Simulation summary

Q: What does r²SCAN+rVV10 give for the reaction AsH3(g) → AsH2* + H* (dissociative adsorption) at the two atoms of one dimer (bare Si and bare Si) on clean Si(001)-(2×1) with a single substitutional Ga in the top layer, at the nearest equivalent site not directly bonded to the reaction site (A = 2.36 nm² per surface cell)?
A: The zero-point correction to the activation barrier (from the adsorbed state) is -0.08 eV, the zero-point correction to the transition-state energy (relative to the separated reactants) is -0.01 eV, the zero-point correction to the adsorption energy before reaction is 0.07 eV and the zero-point correction to the reaction energy (from the separated reactants to the product) is 0.07 eV.

Task: estimate the r²SCAN+rVV10 result for the ligand transfer F* + SiHCl(CH3)2 → Cl* + SiHF(CH3)2, which hands Cl to the added Hf atom (originally bonded to 6 F) on HfF4(100) with a single HfF4 unit added (surface area of 1.52 nm² per cell).
Answer: zero-point correction to the activation barrier (from the adsorbed state) 0.00 eV, zero-point correction to the transition-state energy (relative to the separated reactants) 0.03 eV, zero-point correction to the adsorption energy before reaction 0.04 eV and zero-point correction to the reaction energy (from the separated reactants to the separated products) 0.00 eV

Q: What does r²SCAN+rVV10 give for the reaction H2(g) + Cl* → H* + HCl(g) (exchange with a surface group; the two bonds swap partners) at a surface C atom at a step's edge on otherwise H-passivated 4H-SiC(0001) surface with bilayer-high steps (neighbouring C atom carrying H, lateral cell area 2.62 nm²) (remark: other bonds change too)?
A: The zero-point correction to the activation barrier (from the adsorbed state) is 0.01 eV, the zero-point correction to the transition-state energy (relative to the separated reactants) is 0.05 eV and the zero-point correction to the reaction energy (from the separated reactants to the separated products) is 0.16 eV.

Q: What does r²SCAN+rVV10 give for the reaction O-GaEt2* + H2O → O-GaEt(OH)* + C2H6 (co-reactant's ligand exchange; following O-H* + GaEt3 → O-GaEt2* + C2H6; the grafted Ga is bonded to one O and one OH of the surface) on α-cristobalite SiO2(101) surface with a single-silanol density of 4.9 nm⁻² (A = 1.63 nm² per surface cell)?
A: The zero-point correction to the activation barrier (from the adsorbed state) is -0.13 eV, the zero-point correction to the transition-state energy (relative to the separated reactants) is -0.03 eV, the zero-point correction to the adsorption energy before reaction is 0.10 eV and the zero-point correction to the reaction energy (from the separated reactants to the separated products) is 0.05 eV.

Task: estimate the r²SCAN+rVV10 result for the etch step (*Ge)(*GeH)(*Si)Si(OH) + H2O(g) + H2O(g) → (*GeH)(*Si)Si(OH)2 + *GeH + H2O(g) (H2O breaking the Si-Ge back bond, with a second H2O as the proton's relay) on Si0.5Ge0.5(100) fully covered by OH–Si–Ge–H dimers, with the adsorbates on alternating sides of the row (Si site with initial bond lengths Si–O 1.66 Å, Si–Si 2.36 Å, Si–Ge 2.39 and 2.47 Å, cleavage of the 2.39 Å bond, 1.22 nm² surface cell) (remark: one random arrangement of the alloy).
Answer: zero-point correction to the activation barrier (from the adsorbed state) -0.12 eV, zero-point correction to the transition-state energy (relative to the separated reactants) 0.08 eV, zero-point correction to the co-adsorption energy of both molecules before reaction 0.20 eV and zero-point correction to the reaction energy (from the separated reactants to the separated products) 0.03 eV

Task: estimate the r²SCAN+rVV10 result for the ligand transfer F* + SiCl4 → Cl* + SiFCl3, which hands Cl to a top Zr atom (originally bonded to 6 F) on β-ZrF4 (100) facet (surface area of 1.54 nm² per cell).
Answer: zero-point correction to the activation barrier (from the adsorbed state) 0.00 eV, zero-point correction to the transition-state energy (relative to the separated reactants) 0.03 eV and zero-point correction to the adsorption energy before reaction 0.03 eV

Q: What does r²SCAN+rVV10 give for the reaction H* + H* → H2(g) (recombinative desorption) at two bonded surface atoms (Ge-H and Sn-H) on H-covered Ge(110) (1.36 nm² cell) (remark: the surface rearranged as it relaxed)?
A: The zero-point correction to the activation barrier is -0.09 eV and the zero-point correction to the reaction energy (to the separated products) is -0.11 eV.

Q: What does r²SCAN+rVV10 give for the etch step Cl2(g) → Cl (on 1 O) + Cl (on 1 Sn) (Cl2 breaking its Cl-Cl bond) on adsorbate-free rutile SnO2(110) (simulation cell of 1.29 nm²) (remark: sensitive to the slab's thickness)?
A: The zero-point correction to the activation barrier (from the adsorbed state) is -0.01 eV, the zero-point correction to the transition-state energy (relative to the separated reactants) is 0.02 eV, the zero-point correction to the adsorption energy before reaction is 0.03 eV and the zero-point correction to the reaction energy (from the separated reactants to the product) is 0.03 eV.